First-principles data

PbThTeO6 [P212121], temperature: 300 / DFT (r2SCAN) / max. principal κ_L (300 K, BTE, r2SCAN) 2.01 W/mK / lattice contribution to the thermal conductivity at 300 K (directional average, single isotope per element, r2SCAN + BTE) 1.93 W/mK / 4-phonon to total scattering rate ratio for heat-carrying modes (phonon BTE, r2SCAN, 300 K) 4.9 % / mean free path above which phonons carry half of the heat at 300 K (Boltzmann transport, r²SCAN) 39.9 nm / lattice thermal conductivity along the a axis at 300 K from the Boltzmann transport equation with r2SCAN 1.98 W/mK / κ_L along b at 300 K (r2SCAN, phonon BTE) 2.01 W/mK
rhombohedral As1 Na1 S2 Sc2 [R-3m], start: r²SCAN, carriers: electrons / G0W0 from r2SCAN / smallest principal electron effective mass (G₀W₀) 0.39 m0 / largest principal electron effective mass (G₀W₀) 2.39 m0 / assured G0W0 electron DOS effective mass 1.86 m0 / electron complexity factor (G0W0) 6.4 / assured G₀W₀ conduction-band complexity factor 6.4
tetragonal Ge1 O4 Sn1 [I4_1md] / DFT (r2SCAN) / bulk modulus B 218 GPa
NH4CuSO3 [R-3] / r2SCAN+U / E_form -0.9 eV atom⁻¹
ullmannite-type BiIrSe / DFT (r2SCAN) / shear modulus G 76 GPa / Young's modulus of elasticity 191 GPa
monoclinic O11 Sr1 Ta2 V2 [Cc] / DFT (r2SCAN) / shear modulus G 42 GPa / Young's modulus of elasticity 103 GPa
Co7Pt6 [R-3m], (01-18) surface / DFT (r2SCAN) / γ_surf 2.1 J m⁻²
tetragonal As1 In2 P1 [P-4m2] / AMSET without the carriers' screening of phonons (r2SCAN's bands fitted to HSE06's, with spin-orbit coupling) / μ_n at 600 K from AMSET 1358 cm²/(V s) / maximum n-type power factor at 600 K (AMSET) 8.9 μW/(cm K²) / AMSET-predicted Seebeck coefficient α at 600 K for 10¹⁹ cm⁻³ electron doping -88 μV K⁻¹ / zT_max (n-type, 600 K, assumed κ_lat) 0.41 / AMSET-calculated n-type mobility at 600 K along the axis with the second-highest mobility 1363 cm²/(V s) / electron POP scattering rate at 600 K (undoped crystal) 17.3 per ps